Simulation summary

Task: estimate the HSE06 result for Nb2Ag (P4/nmm) (remark: doubtful: it includes the strain energy of another functional's geometry).
Answer: formation energy 0.14 eV atom⁻¹